Calculated properties

crystal  symmetry  case  method  remark  result
gaseous SePh2  -  name: diphenylselenium  binary-encounter-Bethe (BEB) theory on Hartree-Fock orbitals with an ωB97M-V threshold  not checked against measurements  electron collisional ionisation rate coefficient in a Maxwellian plasma with kT_e = 2 eV 1.4e-15 m³/s; electron collisional ionisation rate coefficient in a Maxwellian plasma with kT_e = 3 eV 8.7e-15 m³/s; electron collisional ionisation rate coefficient in a Maxwellian plasma with kT_e = 5 eV 4.7e-14 m³/s; electron collisional ionisation rate coefficient in a Maxwellian plasma with kT_e = 10 eV 2.2e-13 m³/s
reaction RuCl2(CO)3* → RuCl2(CO)2* + CO* on Ru/Si-terminated CsCl-type RuSi(110) precovered with 4.1 I per nm²  -  cell cross-section 0.97 nm^2  harmonic transition-state theory on optB88-vdW//rev-vdW-DF2  the same calculation in rev-vdW-DF2 missed its lab check on clean surfaces' barriers; may be too fast, as any rise to the separated fragments isn't counted  log10 of the rate constant of the forward reaction in s⁻¹ at 200 °C -5.9; log10 of the rate constant of the forward reaction in s⁻¹ at 300 °C -3.0; log10 of the rate constant of the forward reaction in s⁻¹ at 400 °C -1.0; log10 of the unblocked reaction probability per gas-surface encounter at 300 °C (no blocking by the layer) -4.6
gas-phase ligand exchange Rh(EtCp)(cod) + AlCl3 → Rh(cod)Cl + Al(EtCp)Cl2  -  cod: 1,5-cyclooctadiene  ωB97X-D3(BJ)  -  entropy change of the reaction at 298 K and 1 bar 32.0 J/(mol K); ΣZPE(products) − ΣZPE(reactants) 0.1 kJ/mol
Rh  Fm-3m  randomly placed S atoms on Rh sites, 5.8 per 100 lattice sites, atoms at rest, averaged over directions  PBEsol + Kubo-Greenwood  many defects may have changed form on relaxing  ρ_res 24.8 μΩ-cm; residual electrical resistivity normalized by defect concentration 4.3 μΩ cm per % of sites
H-terminated Ge(111) except at the reaction site  -  reaction I* + H* → HI(g) (recombinative desorption) at two neighbouring top atoms (Ge-I and Ge-H), periodic surface cell, 1.25 nm²  RPBE//r2SCAN+rVV10  not checked against measurements  energy of reaction to the separated products 1.87 eV
amorphous In2O3  -  In atom (bonded to 5 O and 1 H; to 6 O without the defect; 1.96 Å from the defect) at an O vacancy with one H 3.3 Å away (charge -1; as H on metal; the missing O was bonded to 3 In; the metals nearest to the vacant site are In at 1.4 Å, In at 1.9 Å, In at 2.3 Å, In at 3.1 Å and In at 3.8 Å)  HSE06 on r2SCAN geometries  such values missed their lab check, which had only other elements; a learned potential made the glass; metals trap two of the electrons, and in HSE06 such forms are almost never as stable as charge +1  ¹¹⁵In quadrupolar coupling constant C_Q 310 MHz
chlorinated α-Al2O3(0001), with 5.1 terminal Cl and 5.1 bridging OH per nm²  -  surface Al atom (bonded to 3 O, and to N of the adsorbate; 2.2 Å below the adsorbate-free surface's top heavy atom) beside the adsorbed product of the step O-H* + SiH(NMe2)3 → O-SiH(NMe2)2* + HNMe2, at a coverage of 0.73/nm²  r2SCAN+rVV10  the product may have lower forms  length of the shortest aluminum–oxygen bond 1.72 angstrom; longest Al–O bond length 1.80 angstrom; Al–N bond length to the adsorbate 1.90 angstrom
Si vacancy with added H near the interface of SiO2 on Si0.75Ge0.25(001) strained to Si  -  d_int = 0.9 Å (in Si0.75Ge0.25, from interface #1)  TASK  one site in one model; shallow levels aren't counted; the passivant doesn't stay bonded at the defect; the defect moves or rebonds away from this site; includes a wider rearrangement of the stack  most stable defect charge state with the Fermi energy at the valence-band maximum of Si0.75Ge0.25 0.00 e; stable charge state at the CBM of Si0.75Ge0.25 -1 e
amorphous Ni45Al30N25 (a-Ni45Al30N25)  -  melt-quench structure, initially aligned spins, no thermal disorder  PBEsol + Kubo-Greenwood  this method missed its lab check on glasses; the true value may be far higher, owing to localization; its elements have begun to separate, so it may depend on the cell's size; a learned potential made the glass  spin-resolved residual resistivity, spin parallel to the initial moments 560 μΩ-cm; spin-resolved residual resistivity, spin antiparallel to the initial moments 560 μΩ-cm
an extra He atom in amorphous Ru50Ta50  -  in one cell, at the most stable site, with nearby atoms Ta 1.89, Ta 2.22, Ru 2.37 Å away  r2SCAN meta-GGA  a learned potential made the glass  Bader atomic charge q(He) -0.13 e; approximate partial atomic volume of helium 6.8 Å3; maximum host-atom displacement d_max (found for tantalum) 0.44 angstrom
gaseous V(NHMe)4  -  name: tetrakis(methylamido)vanadium  B2GP-PLYP-D3(BJ)//ωB97X-D3(BJ)  not checked against measurements; spin-contaminated  vertical electron detachment energy of the anion 0.69 eV
hafnon (HfSiO4)  -  defect pair of an Y atom occupying a Hf lattice site and a B atom occupying a Si lattice site (YHf–BSi), charge -1, spin 1/2, about Cs symmetry, nucleus: Y with 8 O at 2.22 to 2.44 Å, part of the defect, 2.44 Å from the atom with the most spin  HSE06 hybrid DFT  the isotropic part lacks core polarization  ⁸⁹Y Fermi contact coupling a_iso -10.9 MHz; ⁸⁹Y dipolar hyperfine coupling constant T (A∥ = A_iso + 2T) -2.80 MHz
amorphous indium-zinc oxide (1:2 In:Zn)  -  O atom (bonded to 1 In and 3 Zn; 3.24 Å from the defect) at interstitial H (charge -1; as H on metal; nearest metals Zn at 1.8 Å, In at 2.0 Å, Zn at 2.8 Å, Zn at 3.0 Å and In at 3.0 Å)  r2SCAN meta-GGA  not checked against measurements; a learned potential made the glass; usually not the lowest form at this charge; without the cell's charged background, about 0.2 eV higher per unit of positive charge; with the core hole its sign may differ  O 1s XPS binding energy shift (initial-state approximation) referenced to the mean of all O sites in the defect-free film -0.11 eV; initial-state ΔBE(O 1s) vs. the same atom without the defect -0.07 eV
Ru(0001) surface with a monolayer of hydrogen adsorbed at fcc hollow sites  -  C atom (bonded to 2 H, O and C; one of 3 alike) of intact adsorbed (3-aminopropyl)triethoxysilane, at a coverage of 0.63/nm²  r2SCAN+rVV10  at best metastable, as a reacted form is lower  carbon–hydrogen bond length 1.09 angstrom; carbon–oxygen bond length 1.44 angstrom; internuclear distance of the carbon-carbon bond 1.51 angstrom; z coordinate relative to the highest non-hydrogen atom of the slab without adsorbate 4.0 angstrom
As_Al substitutional defect near the Al2O3/In0.5Ga0.5As(001) interface (cation-terminated In0.5Ga0.5As face)  -  3.2 Å into the amorphous Al2O3 from interface 1, the upper cation-terminated (001) face of In0.5Ga0.5As against Al2O3, at a site bonded to 4 O  HSE06 hybrid DFT  one site in one model; not converged with the cell's size; this method missed its lab check  effective correlation energy U_eff at charge state +1 -2.18 eV
gaseous SiH3(NSi2H6)  -  name: trisilylamine (TSA)  G0W0@ωB97X-D3(BJ)//ωB97X-D3(BJ)  -  binding energy of occupied level 1, counted from the highest, with levels of like energy grouped 10.1 eV; binding energy of occupied level 2, counted from the highest, with levels of like energy grouped 12.3 eV; binding energy of occupied level 3, counted from the highest, with levels of like energy grouped 12.4 eV; binding energy of occupied level 4, counted from the highest, with levels of like energy grouped 12.7 eV; binding energy of occupied level 5, counted from the highest, with levels of like energy grouped 13.9 eV; binding energy of occupied level 6, counted from the highest, with levels of like energy grouped 14.2 eV
β-Ga2O3  C2/m  Be on Ga's site next to In on Ga's site, charge +1, spin 1, on the Ga site with 4 O at a mean 1.84 Å and the Ga site with 6 O at a mean 2.00 Å, about C1 symmetry, nucleus: In with 6 O at 2.06 to 2.26 Å, part of the defect, 2.26 Å from the atom with the most spin  PBEsol on HSE06 geometries  the isotropic part lacks core polarization  A_iso(¹¹⁵In) -47.4 MHz; ¹¹⁵In dipolar hyperfine coupling T (A∥ = A_iso + 2T) 0.51 MHz
diffusion of the interstitial C along the coincidence interface of NiAl(110) with Ta-terminated WC-type TaN(0001)  -  matched at 13:20 surface cells, rotated by 16.1°, TaN strained by 1.5% and -0.6%  DFT (PBEsol)  the same calculation in r2SCAN missed its lab check; an idealized interface  segregation energy referenced to the identical defect in bulk NiAl (negative values favor segregation) -2.98 eV
alpha-quartz SiO2  P3221  defect pair of a Ga atom occupying a Si lattice site and an Al atom occupying a Si lattice site (GaSi–AlSi), charge -1, spin 1/2, about C1 symmetry, nucleus: O with 1 Si at 1.58 Å and 1 Al at 1.71 Å, 2.71 Å from the atom with the most spin  r2SCAN on HSE06 geometries  -  electric quadrupole interaction constant eQV_zz/h of O-17 -3.06 MHz; spin-up minus spin-down electron count in the atom's Voronoi cell 0.057 electrons
a free-standing (110) film of 4 cation layers cut from rutile (P42/mnm) SnO2  -  2×1 cell, with 2 NH3 taken up on each face per 43 Å² cell  one-shot HSE06 on r2SCAN+rVV10 orbitals and geometries  not checked against measurements; sensitive to the arrangement of H  ionization energy shift with respect to the bare film (referenced to the bulk band edge, average of both faces) -2.73 eV
ordered Hf0.5Zr0.5O2  Pc  defect pair of a Ti atom occupying a Hf lattice site and a La atom occupying a Zr lattice site (TiHf–LaZr), polar orthorhombic, layer-by-layer Hf/Zr ordering on (001), defect charge -1  r2SCAN meta-GGA  -  avg. Bader charge (2 O sites, 3.2 Å from defect center) -1.32 e; Bader charge of one Zr atom 3.4 Å from the defect center 2.65 e; Bader charge of one O atom 3.4 Å from the defect center -1.35 e; Bader charge of one O atom 3.5 Å from the defect center -1.31 e; avg. Bader charge (2 O sites, 3.8 Å from defect center) -1.31 e; Bader charge of one O atom 3.9 Å from the defect center -1.33 e
cubic C  Fd-3m  defect pair of a substitutional Sn impurity and a substitutional N impurity (SnC–NC), charge 0, spin 1/2, about Cs symmetry, nucleus: N with 2 C at 1.41 Å and 1 Sn at 1.85 Å, part of the defect, 2.01 Å from the atom with the most spin  r2SCAN on HSE06 geometries  -  ¹⁴N quadrupole coupling constant e²qQ/h 4.09 MHz; spin-up minus spin-down electron count in the atom's Voronoi cell 0.185 electrons
cubic hafnium carbide HfC  Fm-3m  sheared along [11-2] on (111), cell otherwise free to relax  r2SCAN meta-GGA  not checked against measurements; approximate; only a few wavevectors were tested  Cauchy stress at the first lattice instability (soft-phonon type) 34.7 GPa; γ_eng at first instability 17.5 %
fluorinated monoclinic HfO2(-111), with 18.3 F per nm²  -  Si atom (bonded to 4 O) of intact adsorbed Si(OEt)4, coverage 0.76 per nm²  HSE06 ΔSCF on r2SCAN+rVV10 geometries  not checked against measurements; the surface is metastable, as it has a lower form; a bond of the surface opens  core-level Si 2p3/2 binding-energy shift (relative to Si bonded to 4 O in gaseous Si(OEt)4) 2.28 eV